{"compound": "AlB2-type titanium diboride (11-20)", "system": "6.0-Å-thick slab", "method": "GGA-PBEsol", "density of states N(E) averaged over approximately EF ± 0.2 eV [states/eV per atom]": 0.453}
{"compound": "orthorhombic PtPdSi2 (100)", "space_group": "#31", "system": "3.5-Å-thick slab", "method": "GGA-PBEsol", "E_vac − EF [eV]": 4.91}
{"compound": "tetragonal elemental silver", "space_group": "#139", "method": "revPBE", "density of states N(E) averaged over approximately EF ± 0.4 eV [states/eV per atom]": 0.268}
{"compound": "In3Ga2P3As2", "space_group": "Imm2", "method": "RPBE", "orientationally averaged effective hole mass (harmonic average) [m0]": 0.090}
{"compound": "tetragonal Zr2Ti2Mg3Cd", "space_group": "#107", "system": "tantalum incorporated on the zirconium sublattice (site 2 of 2), 25% Ta-doped", "method": "GGA-PBE", "density of states N(E) averaged over approximately EF ± 0.4 eV [states/eV per atom]": 0.715}
{"compound": "orthorhombic TiNbMo2 (010)", "space_group": "#44", "system": "8.8-Å-thick slab", "method": "GGA-PBE", "E_vac − EF [eV]": 4.43}
{"compound": "rhombohedral Hf3Ti2N5", "space_group": "#166", "system": "carbon incorporated on the nitrogen sublattice (site 2 of 3), 20% C-doped", "method": "DFT-LDA", "density of states N(E) averaged over approximately EF ± 0.4 eV [states/eV per atom]": 0.361}
{"compound": "orthorhombic In3PSb2", "space_group": "#44", "method": "GGA-PBEsol", "lattice parameter along the a axis [Å]": 4.458, "unit-cell edge length b [Å]": 13.38, "c-axis length [Å]": 6.290, "density ρ [g/cm³]": 5.478, "mean nearest-neighbour distance [Å]": 2.643, "closest atom–atom distance [Å]": 2.550}
{"compound": "rhombohedral PtAu (11-20)", "space_group": "#166", "system": "7.0-Å-thick slab", "method": "GGA-PBEsol", "E_vac − EF [eV]": 5.10}
{"compound": "orthorhombic lithium hydrogen sulfide", "space_group": "#26", "system": "antimony incorporated on the sulfur sublattice (site 1 of 2), 1 out of 8", "method": "r²SCAN", "cell spin magnetic moment [Bohr magnetons]": 1, "maximum local spin moment [Bohr magnetons]": 0.335}
{"compound": "tetragonal BaLaGaO4", "space_group": "#107", "system": "neutral gallium vacancy defect, 35 atoms per supercell", "method": "GGA-PBE", "cell spin magnetic moment [Bohr magnetons]": 2.999, "maximum local spin moment [Bohr magnetons]": 0.265}
{"compound": "bismuth-I", "method": "PBEsol+SOC", "density of states N(E) averaged over approximately EF ± 0.2 eV [states/eV per atom]": 0.124}